Calculated properties

bare CoSi2(111), ending in a Si-Co-Si trilayer, surface Co atom (bonded to 7 Si, and to P of the adsorbate; 0.4 Å below the adsorbate-free surface's top heavy atom) beside intact adsorbed PH3, coverage 0.91 per nm² by RPBE ΔSCF on r²SCAN+rVV10 geometries (remark: its lab check passed, but had no case like this) → core-level Co 2p3/2 binding-energy shift (relative to the substrate's own line) 0.05 eV
bare Co(0001) slab, surface Co atom (bonded to H and 9 Co, and to As of the adsorbate; 0.1 Å above the adsorbate-free surface's top heavy atom) beside reacted AsH3 (split into As (on Co) and 3 × H (on Co)), θ = 1.19 nm⁻² by r²SCAN ΔSCF on r²SCAN+rVV10 geometries (remark: its lab check passed, but had no case like this; other products may be lower; about the mean of a spin-split line) → core-level Co 2p3/2 binding-energy shift (relative to the substrate's own line) -0.06 eV, initial-state part of the Co 2p3/2 shift (relative to the substrate's own line) -0.05 eV, final-state (screening) part of the Co 2p3/2 shift (relative to the substrate's own line) -0.01 eV